Simulation summary

rVV10 run on Y3BiO6 (space group R-3), La substituting for Y, 1 in 12 (remark: doubtful: it includes the strain energy of another functional's geometry) finished: substitution energy = 0.40 eV